HSEsol gives RbTaI$_6$ (rubidium tantalum iodide) (R$\bar{3}$m) an electron band mass of 1.57 m0.
AM05 predicts that Ta4Pt3 (P6/mmm) has a DOS within ~0.2 eV of E$_F$ of 0.601 states/eV per atom.
TASK gives Sr3W2N6 (I4/mmm) (on the lattice of Ca3W2N6) a DOS within ~0.4 eV of E$_F$ of 0.069 states/eV per atom.
DFT-PBEsol predicts that GdAgOSe (P4/nmm) (biaxial ε$_∥$ = +3%, (001) plane) has a strain component in the direction normal to (001) of -3.449 %.
hybrid DFT (HSE06) gives MgZn4S4Te (I-4m2) a calculated VBM–CBM gap of 2.2 eV.
hybrid DFT (HSE06) gives Cd$_3$Mg$_3$S$_2$Se$_4$ (P3m1) (uniaxially strained by -1% along [11$\bar{2}$0]) an average transverse strain of 0.344 %.
hybrid DFT (HSE06) gives SrGeP$_2$O$_8$ (C2/m) a calculated VBM–CBM gap of 6.5 eV.
SevenNet-l3i5+D3(BJ) (machine-learned potential) gives dehydroxylated pyrophyllite (Al$_2$Si$_4$O$_{11}$) (P$\bar{1}$) a formation energy of -2.9 eV per atom.